First-principles data

Formula; Symmetry; Case; Theory; Remark; Isotropic ¹⁷⁷Hf hyperfine coupling a [MHz]; Axial ¹⁷⁷Hf hyperfine coupling b (A∥ = a + 2b) [MHz]
monoclinic HfO2; #14; Sn on the Hf site complexed with Y on the Hf site, charge 0, spin 1/2, about C1 symmetry, nucleus: Hf with 7 O at 2.03 to 2.20 Å, 2.2 Å from the atom with the most spin; r²SCAN on HSE06 geometries; the isotropic part lacks core polarization; -10.4; -0.50